Crystal	System	Method	Remark	Result
the reaction O3* → O2* + O* on Ru(0001) precovered with 5.9 O per nm²	1.02 nm² cell	harmonic transition-state theory on optB88-vdW//rev-vdW-DF2	the same calculation in rev-vdW-DF2 missed its lab check on clean surfaces' barriers; no saddle, as the path falls straight to the products; may be too fast, as any rise to the separated fragments isn't counted; a reactant or product has no intact minimum	log10(k_rev/s⁻¹) at 300 °C, per site at unit coverages -7.8
low-density a-InGaZnO4 (ρ = 5.53 g/cm³)	In atom (bonded to 5 O; 3.25 Å from the defect) at interstitial H (charge -1; as H on metal; nearest metals Zn at 1.6 Å, Zn at 1.7 Å, Zn at 2.9 Å, Zn at 3.1 Å and In at 3.3 Å)	r²SCAN	such values missed their lab check, which had only other elements; a learned potential made the glass; usually not the lowest form at this charge	C_Q(¹¹⁵In) 141 MHz; η (EFG) 0.56
reaction Al(acac)(CH3)2* → Al(acac)(CH3)* + CH3* on Al/Sc-terminated Al3Sc(111)	acac: acetylacetonate	r²SCAN+rVV10//rev-vdW-DF2	this method puts whole depositions too far uphill	reaction energy at infinite separation of the adsorbed species -0.05 eV
initially bare TiN(100) with 1.4 × 10¹⁴ N cm⁻² replaced by O	removal of one surface atom as Ti(g), surface area of 0.71 nm² per cell	r²SCAN+rVV10	not checked against measurements; an upper bound	E_removal (easiest site found, any ligands from the surface) 7.92 eV